Computed values

formula & system & theory & remark & result \\
\hline
OH-terminated α-cristobalite SiO2(101) (single silanols, 4.9 OH/nm²) & bis(cyclopentadienyl)ruthenium adsorbed, 1.63 nm² surface unit cell & r2SCAN+rVV10 & - & change in the surface-normal dipole moment per cell on adsorption, positive if its positive end is on the vacuum side 0.50 e Å; zero-point energy (ZPE) contribution to the adsorption energy 0.05 eV; molar entropy of adsorption (harmonic) at 250 °C and 1 bar -164 J/(mol K) \\
a-TiO2 (4.1 OH/nm²) bearing O-MoOCl3* from O-H* + MoOCl4 → O-MoOCl3* + HCl & reaction MoOCl3* + H2 → MoHCl3(OH)*, 1.46 nm² surface unit cell & r2SCAN+rVV10 & one patch of a glass that a learned potential made & dTS(H–O) of the bond formed in the reaction 1.24 Å; dTS(Mo–H) of the bond formed in the reaction 1.87 Å; H-H distance at the transition state, for a bond that the reaction breaks 1.05 Å; lower limit of the transition-state imaginary frequency 1631 cm^-1 \\
amorphous-like RuO2 layer on Ru(0001) with 3.8 surface OH per nm² (modelling Ru's native oxide) & reaction Ru(tmm)(CO)3 → Ru(tmm)(CO)2* + CO (Ru(tmm)(CO)3 = tricarbonyl(trimethylenemethane)ruthenium) at a full inhibitor layer of 3-hexyne (bound by hexyne → C6H10*; 0.6 per nm²), in-plane cell area 1.57 nm², pressure of the gas 10 Pa & transition-state theory on r2SCAN+rVV10 & not checked against measurements; a spectator ligand has slipped on or left its metal; from a constrained structure, not a true saddle; one patch of a glass that a learned potential made; the true top may be higher; with estimated vibrations & log10 of the net turnover frequency in s⁻¹ at 150 °C, neglecting competing reactions -2.1; log10 of the net turnover frequency in s⁻¹ at 250 °C, neglecting competing reactions -1.9; log10 of the net turnover frequency in s⁻¹ at 350 °C, neglecting competing reactions -1.7 \\
amorphous HfO2 film surface with an areal OH density of 6.7/nm² & GeCl4 adsorbed, 1.19 nm² surface unit cell & r2SCAN+rVV10 & one patch of a glass that a learned potential made & shortest Ge–O distance between the molecule and the surface (Ge in the molecule, O in the surface) 1.92 Å; shortest Cl–Hf distance between the molecule and the surface (Cl in the molecule, Hf in the surface) 2.71 Å; shortest Cl–H distance between the molecule and the surface (Cl in the molecule, H in the surface) 2.21 Å; percentage elongation of the most stretched Ge-Cl bond of the adsorbate 12 %; total Bader charge of the adsorbed molecule -0.20 e \\
clean C54-TiSi2(001) & reaction C2H3O2* + H2O → AcOH + OH* at a full inhibitor layer of acetic acid (bound by AcOH → C2H3O2* + H*; 3.2 per nm²), in-plane cell area 1.57 nm², pressure of the gas 10 Pa & transition-state theory on optB88-vdW//r2SCAN+rVV10 & r2SCAN+rVV10 missed its lab check on layers' densities and losses; includes a rearrangement of the surface; the slab has a lower form & Arrhenius activation energy referenced to the adsorbed state at 250 °C 0.57 eV; log k (base 10, k in s⁻¹) for the surface reaction from the adsorbed state at 250 °C 7.0 \\
hydroxylated monoclinic ZrO2(-111), with 4.5 bridging OH per nm² & reaction [C5H7O2]* + Zr(NMe2)4 → NMe2* + [C5H7O2]Zr(NMe2)3* (Zr(NMe2)4 = tetrakis(dimethylamido)zirconium) at a full inhibitor layer of acetylacetone (enol) (bound by Hacac + OH* → C5H7O2* + H2O; 3.0 per nm²), 1.33 nm² cell, gas at 10 Pa & transition-state theory on ωB97M-V//r2SCAN+rVV10 & not checked against measurements; a higher saddle may lie on the way; an unconfirmed saddle; with estimated vibrations & log k (base 10, k in s⁻¹) for the surface reaction from the adsorbed state at 250 °C -17.9 \\
clean copper (111) surface & (cyclopentadienyl)tris(dimethylamido)hafnium adsorbed on a full inhibitor layer of (dimethylamino)dimethyl(octyl)silane (bound by SiMe2(nOct)(NMe2) → SiC12H28N* + ½ H2; 1.3 per nm²), less one molecule per cell,, in-plane cell area 1.48 nm², pressure of the gas 10 Pa & transition-state theory on optB88-vdW//r2SCAN+rVV10 & not checked against measurements; with estimated vibrations & log10 θeq of the intact molecule at 250 °C, neglecting reactions -0.8 \\
bare Mo(110) & H2 adsorbed on a full inhibitor layer of butanoic acid (bound by nPrCOOH → C4H7O* + O* + ½ H2; 3.9 per nm²), 1.54 nm² cell & RPBE//r2SCAN+rVV10 & r2SCAN+rVV10 missed its lab check on layers' densities and losses & molecular adsorption energy (negative if bound) 0.37 eV \\
Co native oxide surface model: wurtzite CoO(0001), 5.7 OH/nm², all bridging & reaction Ru(tmm)(CO)3 → C7H5O3Ru* + H* (by C-H scission, and then H2O leaves to the gas; Ru(tmm)(CO)3 = tricarbonyl(trimethylenemethane)ruthenium) at a full inhibitor layer of (dimethylamino)trimethylsilane (bound by SiMe3(NMe2) + H* → SiC3H9* + C2H7N; 2.8 per nm²), less one molecule per cell,, 1.40 nm² surface unit cell & rev-vdW-DF2//r2SCAN+rVV10 & not checked against measurements; this method nearly closes the oxide's gap & ΔE‡ relative to the separated reactants 0.55 eV; Ea from the adsorbed state 1.18 eV; ΔETS, inhibited minus uninhibited surface, each at its best site 0.21 eV; adsorbed-product state energy with respect to the isolated reactants 0.05 eV; energy of the separated products relative to the separated reactants 0.68 eV \\
amorphous Al2O3 film surface with an areal OH density of 7.2/nm² & reaction O-[C3H9Si]* + ZnEt2 → O-ZnEt* + [C3H9Si]Et (ZnEt2 = diethylzinc) at a full inhibitor layer of (dimethylamino)trimethylsilane (bound by SiMe3(NMe2) + H* → SiC3H9* + C2H7N; 2.7 per nm²), in-plane cell area 1.11 nm², pressure of the gas 10 Pa & transition-state theory on optB88-vdW//r2SCAN+rVV10 & not checked against measurements; one patch of a glass that a learned potential made; the slab has a lower form; with estimated vibrations & log k (base 10, k in s⁻¹) for the surface reaction from the adsorbed state at 250 °C -7.9 \\
clean cobalt (0001) surface & reaction [C2H5O]* + MoCl5 → Cl* + [C2H5O]MoCl4* at a full inhibitor layer of ethanol (bound by EtOH → C2H5O* + ½ H2; 5.4 per nm²), less one molecule per cell,, 1.47 nm² surface unit cell & rev-vdW-DF2//r2SCAN+rVV10 & not checked against measurements; the reference layer relaxed to a lower form & energy of the separated products relative to the separated reactants -0.66 eV \\
bare NiSi(010), in the setting Pnma, whose b is the shortest axis & reaction Hf(NMe2)4 → C8H23HfN4* + H* (by C-H scission; Hf(NMe2)4 = tetrakis(dimethylamido)hafnium), 1.13 nm² cell, gas at 10 Pa & transition-state theory on optB88-vdW//r2SCAN+rVV10 & r2SCAN+rVV10 missed its lab check on sticking probabilities; crowded by its periodic images; the slab has a lower form; with estimated vibrations & Arrhenius activation energy referenced to the adsorbed state at 250 °C 1.44 eV; log k (base 10, k in s⁻¹) for the surface reaction from the adsorbed state at 250 °C -1.4; log10(k_−1/s⁻¹) for the reverse step at 250 °C 9.0; log10 of the fraction of impinging molecules that react at 250 °C 0.0 \\
hydroxylated hexagonal La2O3(0001) slab with a surface OH concentration of 10.0 nm⁻² & reaction MoO2Cl2 → MoO2Cl* + Cl* at a full inhibitor layer of aniline (bound by aniline + OH* → C6H6N* + H2O; 3.3 per nm²), less one molecule per cell,, 1.20 nm² surface unit cell & rev-vdW-DF2//r2SCAN+rVV10 & not checked against measurements; from a constrained structure, not a true saddle; the slab has a lower form; the surface has many forms, and lower ones may exist & ΔE‡ relative to the separated reactants -1.07 eV; Ea from the adsorbed state 0.29 eV; ΔETS, inhibited minus uninhibited surface, each at its best site 1.59 eV \\
Si(100)-2×1:H, with a single H on every dimer atom & reaction Si-H* + MoO2(acac)2 → Si-(MoO2(acac)2·H)* (MoO2(acac)2 = bis(acetylacetonato)dioxomolybdenum), in-plane cell area 2.36 nm², pressure of the gas 10 Pa & transition-state theory on r2SCAN+rVV10 & this method missed its lab check on sticking probabilities; a spin crossing wasn't calculated; the path was followed in a higher electronic state & Arrhenius activation energy referenced to the adsorbed state at 250 °C 0.98 eV; log10 of the first-order pre-exponential factor for reaction of the adsorbed species in s⁻¹ at 250 °C 11.9; log k (base 10, k in s⁻¹) for the surface reaction from the adsorbed state at 250 °C 2.4; log10(k_−1/s⁻¹) for the reverse step at 250 °C -4.5; log10 of the fraction of impinging molecules that react at 250 °C -8.9 \\
β-Si3N4(0001) with 6.0 OH and 6.0 NH per nm², carrying the product of O-H* + RuCpEt(CO)2 → O-Ru(C5H5)(CO)2* + C2H6 & reaction Ru(C5H5)(CO)2* + H2 → RuH(CO)2* + CpH, 1.50 nm² surface unit cell & optB88-vdW//r2SCAN+rVV10 & not checked against measurements; a lower path may exist; the slab has a lower form & Ea from the adsorbed state 2.00 eV; ΔE‡ relative to the separated reactants 1.90 eV \\
Cu2O(100) with 5.6 bridging OH per nm² (a model of copper's native oxide), carrying the product of Ru(C6H6)(chd) → C12H13Ru* + H* (by C-H scission, and then H2O leaves to the gas, taking the surface's OH with it) & H2 adsorbed, 1.43 nm² cell & transition-state theory on r2SCAN+rVV10 & not checked against measurements; the precursor's own reaction is doubtful & log10 of the rate coefficient for molecular desorption in s⁻¹ at 450 °C 13.1 \\